compound	symmetry	system	functional	a_iso(¹⁴N) [MHz]	¹⁴N dipolar HFCC A_dip (A∥ = A_iso + 2A_dip) [MHz]	¹⁴N nuclear quadrupole coupling constant [MHz]	Voronoi atomic spin population ρ [electrons]
h-BN	P6_3/mmc	magnesium on the boron site (MgB), at the measured lattice, charge 0, spin 1/2, about C1 symmetry, nucleus: N with 2 B at 1.42 to 1.43 Å and 1 Mg at 1.99 Å, with the most spin	PBEsol on HSE06 geometries	35.3	24.1	2.01	0.469
wurtzite AlN	P6_3mc	oxygen–zinc defect pair (ON–ZnAl), charge +1, spin 1/2, about Cs symmetry, nucleus: N with 3 Al at 1.91 Å and 1 Zn at 2.13 Å, with the most spin	DD-PBE0 on HSE06 geometries	13.5	25.5	5.03	0.527